DFT results

We ran r2SCAN-D4//ωB97X-D3(BJ) on the gas-phase reaction e + SbOCl2 → SbCl2 + O⁺ + 2e (remark: not checked against measurements) and found that its thermochemical reaction threshold ΔE(0 K) is 16.82 eV.
We ran PBE0-D3(BJ)//ωB97X-D3(BJ) on the gas-phase reaction e + PH2I → PHI + H⁺ + 2e (remark: not checked against measurements) and found that its thermochemical reaction threshold ΔE(0 K) is 16.76 eV.
We ran B2GP-PLYP-D3(BJ)//ωB97X-D3(BJ) on the S⁻ + SeS⁺ ion-pair channel of gas-phase SeS2 under electron impact (remark: not checked against measurements) and found that its thermochemical reaction threshold ΔE(0 K) is 9.13 eV.
When the gas-phase dissociative ionization e⁻ + FeBr → Fe + Br⁺ + 2 e⁻ is calculated with PBE0-D3(BJ)//ωB97X-D3(BJ) (remark: not checked against measurements; includes a large, rough spin-orbit shift; a ground state's spin is unsure), the thermochemical reaction threshold ΔE(0 K) is 14.86 eV.
We ran PBE0-D3(BJ)//ωB97X-D3(BJ) on the gas-phase dissociative electron attachment e⁻ + P(OEt) → P⁻ + OEt (remark: not checked against measurements; a structure keeps a stray imaginary mode) and found that its thermochemical reaction threshold ΔE(0 K) is 2.45 eV.
When the gas-phase ion-pair formation e⁻ + AlH2(NEt2) → AlH2⁻ + NEt2⁺ (rearranged) + e⁻ is calculated with CCSD(T)//ωB97X-D3(BJ) (remark: not checked against measurements), the thermochemical reaction threshold ΔE(0 K) is 8.08 eV.
When the gas-phase dissociative ionization e⁻ + ZnEt(NiPr2) → ZnEt⁺ + NiPr2 + 2 e⁻ is calculated with B2GP-PLYP-D3(BJ)//ωB97X-D3(BJ) (remark: not checked against measurements), the thermochemical reaction threshold ΔE(0 K) is 10.02 eV.
We ran CCSD(T)//ωB97X-D3(BJ) on electron-attachment-induced NH2 loss from gas-phase NbO(NH2)2 giving NbO(NH2)⁻ (remark: not checked against measurements; some of this molecule's thresholds have a large triples correction; a ground state's spin is unsure) and found that its thermochemical reaction threshold ΔE(0 K) is 3.57 eV.